Computed values

We ran r²SCAN on an O atom (neighbours Ga at 1.86 Å (which has 4 O), Zn at 1.98 Å (4 O), Zn at 2.01 Å (3 O); 3.25 Å from the defect) at an O vacancy (charge +1; the missing O was bonded to 2 Ga and 2 Zn; nearest metals Ga at 1.6 Å, Zn at 1.9 Å, Zn at 2.4 Å, Ga at 2.4 Å and Zn at 3.5 Å) in amorphous-phase InGaZnO4 (remark: a learned potential made the glass; this form is never the stable one in HSE06) and found that its atomic s spin population ρs in the PAW sphere is 0.005 electrons and its spin-up minus spin-down p occupancy of the atom's PAW sphere is 0.048 electrons.
We ran HSE06 on r²SCAN geometries on a Ga atom (neighbours O at 1.82, 1.83, 1.85 and 1.88 Å; nearest metal Ga at 3.11 Å; 4.9 Å from the defect) at an O vacancy (charge +1; the missing O was bonded to 1 In, 1 Ga and 2 Zn; nearest metals Zn at 2.2 Å, Ga at 2.3 Å, In at 2.5 Å, Zn at 2.7 Å and Zn at 2.9 Å) in a-In–Ga–Zn–O with cation ratio In:Ga:Zn = 1:1:2 (remark: a learned potential made the glass; this form is never the stable one in HSE06) and found that its atomic s spin population ρs in the PAW sphere is 0.002 electrons, its spin-up minus spin-down p occupancy of the atom's PAW sphere is 0.002 electrons and its on-site d spin population (PAW sphere) is 0.001 electrons.